DFT results

compound; symmetry; theory; result
sodium titanium sulfide Na5Ti2S6; C2/c, No. 15; r2SCAN meta-GGA; "average net Bader charge per Na atom 0.87 e; average net Bader charge per Ti atom 1.70 e; average net Bader charge per S atom -1.29 e"
C12H12Cl6Cu2Zr; P21/m, No. 11; r2SCAN+rVV10; "electron density-of-states effective mass 11 m_0; effective density of states in the conduction band at room temperature 8.8e+20 cm⁻³; energy separation to the next conduction band 0.00 eV; mh* 6.8 m_0; DOS effective mass m*_DOS (holes) 8.3 m_0; Nv at room temperature 6e+20 cm⁻³"
barium gold nitride Ba3AuN; P21/m, No. 11; r2SCAN+rVV10; "perceptual lightness L* 65; a* (CIELAB colour) -4; CIE b* 6; CIELAB chroma C* 8"
hafnium zirconium tin nitride HfZr3Sn2N2; P3m1, No. 156; r2SCAN meta-GGA; "EFG tensor eigenvalue Vzz for Hf 6.58 ×10²¹ V/m²; EFG asymmetry parameter η at the Hf site 0.00; absolute value of the nuclear quadrupole coupling constant of hafnium 536 MHz; max. NQR freq. (Hf) 115 MHz"